DFT results

DFT-LDA run on ordered Zr₀.₅Ti₀.₅C(110) surface (P4/mmm, #123), 6.8 Å film finished: computed band gap = 0.00 eV